{"formula": "SrPbTi2O6", "sg": "Amm2", "xc": "DFT (r2SCAN)", "heat of formation [eV atom⁻¹]": -2.99}
{"formula": "CdIn2SiSb4", "sg": "I-42m", "xc": "HSE06+D3", "heat of formation [eV atom⁻¹]": -0.01}
{"formula": "Mg2Cd3TeS4", "sg": "I-4m2", "xc": "DFT (r2SCAN)", "heat of formation [eV atom⁻¹]": -1.07}
{"formula": "AgPt2Se4", "sg": "P2/m", "xc": "r²SCAN+rVV10", "heat of formation [eV atom⁻¹]": -0.35}
{"formula": "Sm2Te3", "sg": "Pnma", "xc": "r²SCAN+rVV10", "heat of formation [eV atom⁻¹]": -1.72}
{"formula": "CaAc3", "sg": "P6_3/mmc", "xc": "DFT (PBEsol)", "heat of formation [eV atom⁻¹]": 0.04}
{"formula": "Hg7Cd8AuTe8Se8", "sg": "P1", "xc": "r²SCAN+rVV10", "heat of formation [eV atom⁻¹]": -0.38}
{"formula": "CaMg28HgCr2O32", "sg": "Fmmm", "xc": "hybrid DFT (HSE06)", "heat of formation [eV atom⁻¹]": -2.61}
{"formula": "Ni34Mn3O40", "sg": "I4/mmm", "xc": "r²SCAN+U", "heat of formation [eV atom⁻¹]": -1.31}
{"formula": "Y3In5S12", "sg": "P2_1/m", "xc": "r²SCAN+rVV10", "heat of formation [eV atom⁻¹]": -1.39}
{"formula": "alpha-GaGeTe", "xc": "vdW-DF-cx", "heat of formation [eV atom⁻¹]": -0.20}
{"formula": "Sr23Ca8YO32", "sg": "P4/mmm", "xc": "r²SCAN0", "heat of formation [eV atom⁻¹]": -2.98}
{"formula": "Au8TaO4(AsO4)7", "sg": "C2", "xc": "DFT (r2SCAN)", "heat of formation [eV atom⁻¹]": -0.90}
{"formula": "La3CoGe3", "sg": "C2/m", "xc": "DFT (r2SCAN)", "heat of formation [eV atom⁻¹]": -0.76}
{"formula": "Ti4MoCo", "sg": "Cmmm", "xc": "DFT (r2SCAN)", "heat of formation [eV atom⁻¹]": -0.12}
{"formula": "MgSn2O3", "sg": "R-3", "xc": "DFT (r2SCAN)", "heat of formation [eV atom⁻¹]": -1.77}
{"formula": "CaZnIn", "sg": "Pnma", "xc": "DFT (r2SCAN)", "heat of formation [eV atom⁻¹]": -0.47}
{"formula": "Ag2In2TeSe3", "sg": "C2", "xc": "r²SCAN+rVV10", "heat of formation [eV atom⁻¹]": -0.45}
{"formula": "bismuthinite (Bi2S3)", "sg": "Pnma", "xc": "r²SCAN+rVV10", "heat of formation [eV atom⁻¹]": -0.45, "observed": "formation enthalpy = -143.2 kJ/mol"}
{"formula": "VBO4", "sg": "I-4", "xc": "r²SCAN+rVV10", "heat of formation [eV atom⁻¹]": -2.50}
{"formula": "AgCuAl2S4", "sg": "I-42m", "xc": "r²SCAN+rVV10", "heat of formation [eV atom⁻¹]": -0.90}
{"formula": "ZrTiC", "sg": "Imma", "xc": "DFT (r2SCAN)", "heat of formation [eV atom⁻¹]": -0.71}
{"formula": "CaPt6B4", "sg": "P-3m1", "xc": "DFT (r2SCAN)", "heat of formation [eV atom⁻¹]": -0.45}
{"formula": "double perovskite Sr2CrMoO6", "sg": "Fm-3m", "xc": "DFT (r2SCAN)", "heat of formation [eV atom⁻¹]": -2.77}
{"formula": "face-centered cubic Ir", "case": "no spin", "xc": "r²SCAN+rVV10", "heat of formation [eV atom⁻¹]": 0.00}
{"formula": "Mn3Pd7", "sg": "C2/m", "xc": "DFT (r2SCAN)", "heat of formation [eV atom⁻¹]": -0.41}
{"formula": "NaSnN", "sg": "P63mc", "xc": "r²SCAN+rVV10", "heat of formation [eV atom⁻¹]": -0.23}
{"formula": "Ga7Ta8ReF48", "sg": "P1", "xc": "DFT (r2SCAN)", "heat of formation [eV atom⁻¹]": -2.97}
{"formula": "TbZnGe", "sg": "P6_3/mmc", "xc": "r²SCAN+rVV10", "heat of formation [eV atom⁻¹]": -0.81}
{"formula": "Nb3Be3B", "sg": "Imm2", "xc": "DFT (r2SCAN)", "heat of formation [eV atom⁻¹]": -0.39}
{"formula": "Zr3Ge2", "sg": "P4/mbm", "xc": "r²SCAN+rVV10", "heat of formation [eV atom⁻¹]": -0.92}
{"formula": "MgSc7Cr8Te8O48", "sg": "P-1", "xc": "r²SCAN+U", "heat of formation [eV atom⁻¹]": -2.27}